Computed values

- ZrIrSi in Pnma, r2SCAN-relaxed structure, b < a < c: r2SCAN ballistic conductance per unit area across the (111) plane 0.413 ×10¹⁵ S/m²
- RhIn3 in P4_2/mnm, r2SCAN-relaxed structure: r2SCAN ballistic conductance per unit area across the (001) plane 0.214 ×10¹⁵ S/m², ballistic conductance per unit area across the (100) plane 0.173 ×10¹⁵ S/m², ballistic conductance per unit area across the (110) plane 0.162 ×10¹⁵ S/m², ballistic conductance per unit area across the (101) plane 0.187 ×10¹⁵ S/m², ballistic conductance per unit area across the (111) plane 0.182 ×10¹⁵ S/m²
- TaRuSi in Ima2, DFT-r2SCAN optimised structure, c0 < a0 < b0: LAK ballistic conductance per unit area across the (111) plane 0.306 ×10¹⁵ S/m²
- δ-Ni2Al3 in P-3m1: RPBE (remark: not checked against measurements) ballistic conductance per unit area across the (0001) plane 0.439 ×10¹⁵ S/m², ballistic conductance per unit area across the (10-10) plane 0.577 ×10¹⁵ S/m², ballistic conductance per unit area across the (11-20) plane 0.569 ×10¹⁵ S/m², ballistic conductance per unit area across the (10-11) plane 0.548 ×10¹⁵ S/m², direction-averaged specific Sharvin conductance 0.537 ×10¹⁵ S/m²
- ScAu2In in Fm-3m, r2SCAN-relaxed structure: r²SCAN with spin–orbit coupling ballistic conductance per unit area across the (001) plane 0.624 ×10¹⁵ S/m², ballistic conductance per unit area across the (110) plane 0.639 ×10¹⁵ S/m², ballistic conductance per unit area across the (111) plane 0.676 ×10¹⁵ S/m²
- Mo2CoB2 in Immm, r2SCAN-relaxed structure, a < b < c: PBEsol ballistic conductance per unit area across the (111) plane 0.715 ×10¹⁵ S/m²
- Ca2N in R-3m, r2SCAN-relaxed structure: HSE06 (remark: without dispersion, so weakly bound layers or chains may lie too far apart) ballistic conductance per unit area across the (0001) plane 0.0673 ×10¹⁵ S/m², ballistic conductance per unit area across the (10-10) plane 0.287 ×10¹⁵ S/m², ballistic conductance per unit area across the (11-20) plane 0.289 ×10¹⁵ S/m², ballistic conductance per unit area across the (10-11) plane 0.284 ×10¹⁵ S/m²
- BaPdSb2 in Cmcm, r²SCAN meta-GGA geometry, axes labelled b, c, a from longest to shortest: LAK (remark: without dispersion, so weakly bound layers or chains may lie too far apart) ballistic conductance per unit area across the (001) plane 0.326 ×10¹⁵ S/m², ballistic conductance per unit area across the (100) plane 0.264 ×10¹⁵ S/m², ballistic conductance per unit area across the (010) plane 0.137 ×10¹⁵ S/m², ballistic conductance per unit area across the (110) plane 0.259 ×10¹⁵ S/m², ballistic conductance per unit area across the (101) plane 0.312 ×10¹⁵ S/m², ballistic conductance per unit area across the (011) plane 0.319 ×10¹⁵ S/m²
- Zr3Pd4 in R-3, r2SCAN-relaxed structure: HSE06 ballistic conductance per unit area across the (0001) plane 0.434 ×10¹⁵ S/m², ballistic conductance per unit area across the (10-10) plane 0.296 ×10¹⁵ S/m², ballistic conductance per unit area across the (11-20) plane 0.296 ×10¹⁵ S/m², ballistic conductance per unit area across the (10-11) plane 0.411 ×10¹⁵ S/m²
- Pd5TlP in P4/mmm, r2SCAN-relaxed structure: HSE06 ballistic conductance per unit area across the (001) plane 0.271 ×10¹⁵ S/m², ballistic conductance per unit area across the (100) plane 0.192 ×10¹⁵ S/m², ballistic conductance per unit area across the (110) plane 0.206 ×10¹⁵ S/m², ballistic conductance per unit area across the (101) plane 0.212 ×10¹⁵ S/m², ballistic conductance per unit area across the (111) plane 0.212 ×10¹⁵ S/m²
- CrB-type VB in Cmcm, DFT-r2SCAN optimised structure, c0 < a0 < b0: r2SCAN ballistic conductance per unit area across the (111) plane 0.541 ×10¹⁵ S/m²
- D024 ZrPd3 in P6_3/mmc, r2SCAN-relaxed structure: r²SCAN with spin–orbit coupling ballistic conductance per unit area across the (0001) plane 0.282 ×10¹⁵ S/m², ballistic conductance per unit area across the (10-10) plane 0.199 ×10¹⁵ S/m², ballistic conductance per unit area across the (11-20) plane 0.196 ×10¹⁵ S/m², ballistic conductance per unit area across the (10-11) plane 0.210 ×10¹⁵ S/m²